r2SCAN+rVV10 run on CuAu-ordered CuAlSe2, point defect Zn_Cu, 1 in 8 (remark: doubtful) finished: net spin magnetization integrated over the cell = 0.926 μ_B
BEEF-vdW run on monoclinic TiNb10 (space group #12) finished: density of electronic states g(E) within roughly 0.4 eV on either side of the Fermi level = 1.491 states/eV per atom
r2SCAN run on Cu3SbTe4 (space group I-42m), Ag substituting for Cu (site 2 of 2), 1 in 12 finished: cell length a = 6.100 Å, c = 12.17 Å, average distance from the dopant site to its 4 nearest neighbors = 2.736 Å, ΔV_atom/V_atom = 1.407 %
OFR2 run on orthorhombic Zn3NiO4 (space group #65) (remark: not the ground state) finished: average volume per atom = 9.6 Å³/atom
HSE06 run on rhombohedral FeIr2Pd (11-20) surface (space group #160), 5.4 Å film finished: magnetic moment per atom = 1.05 Bohr magnetons per atom
r2SCAN+rVV10 run on orthorhombic Co7ReFe8 (space group #65), middle pair (remark: doubtful: it includes the strain energy of another functional's geometry) finished: E_int of the pair (< 0 for attraction) = 0.025 eV
GAM run on monoclinic V2Au (001) surface (space group #12), 5.9 Å film finished: work function Φ = 4.54 eV
LDA run on Si5C3 (space group P3m1), (11-20) surface, 7.9 Å film finished: density of electronic states g(E) within roughly 0.2 eV on either side of the Fermi level = 0.222 states/eV per atom
HSE06 run on rhombohedral MgCdZn2Te4 (space group #160), point defect Cd_Zn^{0} (site 1 of 2), 32-atom cell finished: calculated largest eigenvalue gap in the neighborhood of the Fermi level = 1.869 eV, calculated E_gap (HOMO-LUMO) = 1.869 eV
HSE06 run on Pt5Ni7 (space group C2/m), (001) surface, 5.5 Å film finished: calculated band gap = 0.00 eV
PBEsol run on tetragonal SmCo2Ge2 (101) surface (space group #139), 7.3 Å film finished: calculated band gap = 0.00 eV
HSE06 run on tetragonal Hf4Fe (100) surface (space group #87), 3.8 Å film finished: density of electronic states g(E) within roughly 0.2 eV on either side of the Fermi level = 0.651 states/eV per atom, spin polarisation near the Fermi level = -2.22 %, largest atomic spin magnetic moment = 3.137 μ_B
PET-OMAD-S (machine-learned potential) run on Zr6MoRh (space group I4/mmm), (100) surface, 9.3 Å film finished: surface energy σ = 1.56 J/m2
PBEsol run on cubic Fe3Ga (space group #223), point defect Cd_Ga, 1 in 8 finished: cell length a = 4.554 Å, average distance from the dopant site to its 12 nearest neighbors = 2.622 Å, ΔV_atom/V_atom = 1.716 %
vdW-DF3-opt1 run on orthorhombic Rb2NiSb2 (100) surface (space group #63), 7.3 Å film finished: ionisation energy = 2.56 eV
PBEsol run on tetragonal Sr2AgCu3P4 (space group #115), point defect V_Cu^{0} (5-fold site), 30-atom cell, from the pure elements finished: energy of formation = 1.16 eV
GAM run on Sc6IrTe2 (space group P31m), Pb substituting for Ir, 1 in 6 finished: density of electronic states g(E) within roughly 0.4 eV on either side of the Fermi level = 0.990 states/eV per atom
HSE06 run on MnSeF (space group P3m1), sheet, 3 layers (remark: doubtful) finished: work function Φ = 6.05 eV
HSE06 run on trigonal NbTi2SiC4 (11-20) surface (space group #156), 6.5 Å film finished: density of electronic states g(E) within roughly 0.2 eV on either side of the Fermi level = 0.258 states/eV per atom
HSE06+D3 run on Sc4Se3S3 (space group C2/m) finished: calculated band gap = 2.20 eV
PBEsol run on Ca4BiTe2Br (space group I4/mmm) finished: frequency of the lowest Γ-point optical mode (negative values denote imaginary frequencies) = 48.70 cm^-1
PBEsol run on MgSc4PdCu2 (space group R-3m), (11-20) surface, 4.7 Å film finished: calculated band gap = 0.00 eV
PBEsol run on orthorhombic GeS2 (100) surface (space group #43), 6.4 Å film finished: CBM depth below vacuum = 4.27 eV
r2SCAN+SOC run on tetragonal Y5RuIr4 (110) surface (space group #123), 4.8 Å film (remark: doubtful: it includes the strain energy of another functional's geometry) finished: surface energy σ = 1.39 J/m2
rev-vdW-DF2 run on In2AlAs3 (space group P63mc), neutral In interstitial, 36-atom cell finished: calculated E_gap (HOMO-LUMO) = 0.000 eV
r2SCAN+D4 run on tetragonal Ba2AgZn3In4 (space group #115), point defect In_Zn^{0} (5-fold site), 30-atom cell, from the pure elements finished: energy of formation = -0.35 eV
PBEsol run on tetragonal Y2Ge2O7 finished: single-crystal elastic constant C44 = 40.39 GPa, νH = 0.323, aggregate compressional wave velocity VP = 6.607 km s⁻¹, vt (polycrystal) = 3.377 km s⁻¹, elastic-constant Debye temperature TD = 479.0 K
r2SCAN-L run on tetragonal AuCu2SiS4 (space group #121) finished: calculated band gap = 0.00 eV
AM05 run on tetragonal SrPdSi3 (space group #107), point defect Sn_Si (5-fold site), 1 in 27 finished: density of electronic states g(E) within roughly 0.4 eV on either side of the Fermi level = 0.335 states/eV per atom
r2SCAN run on Ni9SiSb2 (space group P4/mmm), neutral Si vacancy, 48-atom cell, from the pure elements finished: energy of formation = 2.92 eV
HSE12s+SOC run on In3SnBi (space group C2/m), (110) surface, 8.3 Å film finished: density of electronic states g(E) within roughly 0.2 eV on either side of the Fermi level = 0.361 states/eV per atom
DD-r2SCANH run on Pb3O4 (space group P42/mbc) finished: calculated largest eigenvalue gap in the neighborhood of the Fermi level = 2.692 eV, calculated E_gap (HOMO-LUMO) = 2.692 eV [experiment: band gap = 2.1 eV (n-type)]